According to a dielectric-dependent hybrid + SOC, the β-(Al$_{0.125}$Ga$_{0.875}$)$_{2}$O$_{3}$–β-Ga$_{2}$O$_{3}$ heterointerface, coherently strained to (010)-oriented β-Al$_{0.5}$In$_{0.25}$Ga$_{1.25}$O$_{3}$ (remark: this method failed a lab check: barrier for holes) has a hole barrier from the first layer into the second of 0.0284 eV.
At the a dielectric-dependent hybrid + SOC level, the BaTiO$_{3}$–SrTi$_{0.5}$Ge$_{0.5}$O$_{3}$ heterointerface, coherently strained to (001)-oriented SrTiO$_{3}$ shows a hole barrier from the first layer into the second of 0.0847 eV, a calculated first layer's gap of 3.20 eV and a calculated second layer's gap of 4.63 eV.